DFT results

TiN(100) with each replaced N exchanged for 2 O, 1.4 per nm², starting from the bare surface, recoil ejection of TiO from the surface, Ti at z_top − 2.24 Å (z_top = highest atom), TiO kicked as one unit along the outward normal with its shared ligands, bonded to the surface via 4 Ti-N and 4 O-Ti, A = 0.71 nm², T = 0 K, 12.45 eV recoil, single trajectory | r2SCAN molecular dynamics | magnetic moment enclosed by the atom-centred spheres of the TiO at a simulation time of 110.07 fs: 1.29 μ_B | magnetic moment enclosed by the atom-centred spheres of the TiO at a simulation time of 145.52 fs: 1.24 μ_B | magnetic moment enclosed by the atom-centred spheres of the TiO at a simulation time of 192.21 fs: 1.16 μ_B